We ran LDA on the (001) facet of Zr₂N [P4₂/mnm, No. 136] (6.6-Å-thick slab) and found that its density of states within about 0.2 eV of the Fermi level is 0.962 states/eV per atom.

We ran PBE on the (11-20) surface of TiMoN2 [P-6m2] (4.3 Å film) and found that its density of states within about 0.2 eV of the Fermi level is 0.724 states/eV per atom.

We ran optB88-vdW on the (001) facet of WMo₂ [Fmmm, No. 69] (20.0-Å-thick slab) and found that its density of states within about 0.2 eV of the Fermi level is 0.713 states/eV per atom.

We ran PBE on the (100) facet of CaFe₂PAs [I4mm, No. 107] (5.8-Å-thick slab) (remark: doubtful) and found that its density of states within about 0.2 eV of the Fermi level is 0.976 states/eV per atom.

We ran LDA on the (101) facet of cupric oxide [P4₂/mmc, No. 131] (10.3-Å-thick slab) and found that its density of states within about 0.2 eV of the Fermi level is 0.563 states/eV per atom.

We ran PBEsol on the (100) facet of Ni₃Sn₂ [Pnma, No. 62] (10.6-Å-thick slab) and found that its density of states within about 0.2 eV of the Fermi level is 0.664 states/eV per atom.

When niobium diarsenide [I4/mmm, No. 139] is calculated with r2SCAN, the density of states within about 0.2 eV of the Fermi level is 0.437 states/eV per atom and the mean Fermi velocity is 8.516 10⁵ m/s.

When the (100) facet of YFe₂Si₂ [I4/mmm, No. 139] (3.9-Å-thick slab) is calculated with PBEsol (remark: doubtful), the density of states within about 0.2 eV of the Fermi level is 1.406 states/eV per atom.